Computed values

Formula & Space group & Case & Theory & Result \\
\hline
Gd4Te3Se4 & C2/m & 155Gd Mössbauer spectrum & r2SCAN+rVV10 & isomer shift against a source in SmPd3 (Gd) 0.56 mm/s; quadrupole coupling (Gd) 2.17 mm/s; field gradient Vzz (Gd) 4.93 ×10²¹ V/m²; field gradient's asymmetry (Gd) 0.23 \\
GdAuAs$_2$ & Pnma, orthorhombic & gadolinium-155 Mössbauer spectra & r2SCAN & isomer shift against a source in SmPd3 (Gd) 0.63 mm/s; quadrupole coupling (Gd) 2.77 mm/s; field gradient Vzz (Gd) 6.29 ×10²¹ V/m²; field gradient's asymmetry (Gd) 0.13 \\
GdUTe6 & Amm2 & 155Gd Mössbauer spectrum & r2SCAN+rVV10 & isomer shift against a source in SmPd3 (Gd) 0.66 mm/s \\
GdFe2GeP & I4mm & 155Gd Mössbauer spectrum & r2SCAN & isomer shift against a source in SmPd3 (Gd) 0.58 mm/s; quadrupole coupling (Gd) -3.32 mm/s; field gradient Vzz (Gd) -7.54 ×10²¹ V/m²; field gradient's asymmetry (Gd) 0.35 \\
Gd2Sc2Ge2C & I4/mmm & 155Gd Mössbauer spectrum & r2SCAN & isomer shift against a source in SmPd3 (Gd) 0.47 mm/s; quadrupole coupling (Gd) -7.24 mm/s; field gradient Vzz (Gd) -16.5 ×10²¹ V/m²; field gradient's asymmetry (Gd) 0.01 \\
CsGdSe2 & R-3m & 155Gd Mössbauer spectrum & r2SCAN+rVV10 & isomer shift against a source in SmPd3 (Gd) 0.53 mm/s; quadrupole coupling (Gd) 1.57 mm/s; field gradient Vzz (Gd) 3.56 ×10²¹ V/m²; field gradient's asymmetry (Gd) 0.01 \\
GdCu2Si2 & I4/mmm & 155Gd Mössbauer spectrum & r2SCAN & isomer shift against a source in SmPd3 (Gd) 0.59 mm/s; quadrupole coupling (Gd) 1.31 mm/s; field gradient Vzz (Gd) 2.97 ×10²¹ V/m²; field gradient's asymmetry (Gd) 0.00 \\
Li$_2$GdYF$_8$ & I$\bar{4}$, tetragonal & gadolinium-155 Mössbauer spectra & r2SCAN & isomer shift against a source in SmPd3 (Gd) 0.60 mm/s; quadrupole coupling (Gd) -3.17 mm/s; field gradient Vzz (Gd) -7.19 ×10²¹ V/m²; field gradient's asymmetry (Gd) 0.00 \\
Rb$_2$GdInO$_4$ & P$\bar{3}$m1, trigonal & gadolinium-155 Mössbauer spectra & r2SCAN & isomer shift against a source in SmPd3 (Gd) 0.47 mm/s; quadrupole coupling (Gd) 6.11 mm/s; field gradient Vzz (Gd) 13.9 ×10²¹ V/m²; field gradient's asymmetry (Gd) 0.01 \\
Na3Gd(PO4)2 & P-1 & 155Gd Mössbauer spectrum & r2SCAN & isomer shift against a source in SmPd3 (Gd) 0.58 mm/s; quadrupole coupling (Gd) -4.67 mm/s; field gradient Vzz (Gd) -10.6 ×10²¹ V/m²; field gradient's asymmetry (Gd) 0.88 \\
Gd$_2$OsIrP$_2$O$_2$ & P$\bar{4}$m2, tetragonal & gadolinium-155 Mössbauer spectra & r2SCAN & isomer shift against a source in SmPd3 (Gd) 0.54 mm/s; quadrupole coupling (Gd) 4.81 mm/s; field gradient Vzz (Gd) 10.9 ×10²¹ V/m²; field gradient's asymmetry (Gd) 0.11 \\
Gd$_3$WO$_6$(BO$_3$) & P6$_3$, hexagonal & gadolinium-155 Mössbauer spectra & r2SCAN & isomer shift against a source in SmPd3 (Gd) 0.58 mm/s; quadrupole coupling (Gd) -6.70 mm/s; field gradient Vzz (Gd) -15.2 ×10²¹ V/m²; field gradient's asymmetry (Gd) 0.31 \\
C$_4$H$_5$GdN$_2$O$_7$S & P2$_1$/c, monoclinic & gadolinium-155 Mössbauer spectra & r2SCAN+rVV10 & isomer shift against a source in SmPd3 (Gd) 0.58 mm/s; quadrupole coupling (Gd) 3.41 mm/s; field gradient Vzz (Gd) 7.74 ×10²¹ V/m²; field gradient's asymmetry (Gd) 0.71 \\
Ba$_2$GdCu$_5$S$_6$ & C2/m, monoclinic & gadolinium-155 Mössbauer spectra & r2SCAN & isomer shift against a source in SmPd3 (Gd) 0.56 mm/s; quadrupole coupling (Gd) -1.23 mm/s; field gradient Vzz (Gd) -2.80 ×10²¹ V/m²; field gradient's asymmetry (Gd) 0.46 \\
GdSbSe & P4/nmm, tetragonal & gadolinium-155 Mössbauer spectra & r2SCAN+rVV10 & isomer shift against a source in SmPd3 (Gd) 0.64 mm/s; quadrupole coupling (Gd) -0.72 mm/s; field gradient Vzz (Gd) -1.63 ×10²¹ V/m²; field gradient's asymmetry (Gd) 0.04 \\
GdNi$_4$P$_2$ & P4$_2$/mnm, tetragonal & gadolinium-155 Mössbauer spectra & r2SCAN & isomer shift against a source in SmPd3 (Gd) 0.50 mm/s; quadrupole coupling (Gd) -3.12 mm/s; field gradient Vzz (Gd) -7.09 ×10²¹ V/m²; field gradient's asymmetry (Gd) 0.07 \\
Rb$_3$GdSb$_2$O$_6$ & P$\bar{3}$m1, trigonal & gadolinium-155 Mössbauer spectra & r2SCAN & isomer shift against a source in SmPd3 (Gd) 0.55 mm/s; quadrupole coupling (Gd) -0.99 mm/s; field gradient Vzz (Gd) -2.25 ×10²¹ V/m²; field gradient's asymmetry (Gd) 0.00 \\
GdI$_4$ & C2/m, monoclinic & gadolinium-155 Mössbauer spectra & r2SCAN+rVV10 & isomer shift against a source in SmPd3 (Gd) 0.53 mm/s; quadrupole coupling (Gd) 0.33 mm/s; field gradient Vzz (Gd) 0.74 ×10²¹ V/m²; field gradient's asymmetry (Gd) 0.74 \\
GdMg$_2$Ag & Fm$\bar{3}$m, cubic & gadolinium-155 Mössbauer spectra & r2SCAN & isomer shift against a source in SmPd3 (Gd) 0.46 mm/s; quadrupole coupling (Gd) 0.32 mm/s; field gradient Vzz (Gd) 0.72 ×10²¹ V/m²; field gradient's asymmetry (Gd) 0.00 \\
RbK2GdV2O8 & P-3m1 & 155Gd nuclear gamma resonance (NGR) spectrum & r2SCAN & isomer shift against a source in SmPd3 (Gd) 0.49 mm/s; quadrupole coupling (Gd) -2.09 mm/s; field gradient Vzz (Gd) -4.74 ×10²¹ V/m²; field gradient's asymmetry (Gd) 0.00 \\
Fr$_2$RbGdF$_6$ & Fm$\bar{3}$m, cubic & gadolinium-155 Mössbauer spectra & r2SCAN & isomer shift against a source in SmPd3 (Gd) 0.53 mm/s; quadrupole coupling (Gd) 0.00 mm/s \\
RaGdCuTe3 & Cmcm & 155Gd Mössbauer spectrum & r2SCAN+rVV10 & isomer shift against a source in SmPd3 (Gd) 0.57 mm/s; quadrupole coupling (Gd) -0.96 mm/s; field gradient Vzz (Gd) -2.19 ×10²¹ V/m²; field gradient's asymmetry (Gd) 0.48 \\
Fr$_2$GdF$_6$ & P$\bar{6}$2m, hexagonal & gadolinium-155 Mössbauer spectra & r2SCAN & isomer shift against a source in SmPd3 (Gd) 0.63 mm/s; quadrupole coupling (Gd) -0.44 mm/s; field gradient Vzz (Gd) -1.01 ×10²¹ V/m²; field gradient's asymmetry (Gd) 0.00 \\
antiperovskite Gd$_3$AlC & - & gadolinium-155 Mössbauer spectra & r2SCAN & isomer shift against a source in SmPd3 (Gd) 0.33 mm/s; quadrupole coupling (Gd) -19.02 mm/s; field gradient Vzz (Gd) -43.2 ×10²¹ V/m²; field gradient's asymmetry (Gd) 0.01 \\